Calculated properties

formula	case	method	remark	net number of Si atoms deposited per unit area per cycle at 400 °C [atoms/nm²]	net number of Zr atoms deposited per unit area per cycle at 400 °C [atoms/nm²]
thermal ALD of ZrSi2 on Si-terminated ZrSi2(021) (axes c < a < b) from Zr(CH3O)(MeCp)2(CH3), then SiH3Cl	doses: 10 Pa for 2 s then 100 Pa for 10 s, with 5 s purges	a mean-field microkinetic model on optB88-vdW//rev-vdW-DF2 (worse than guessing on published processes)	this model missed its lab check; the model has no sink for the precursor's carbon, so any that stays limits growth; no growth of ZrSi2, with solid SiC favoured; that may be false, as this functional puts deposition too far uphill	0.00	0.00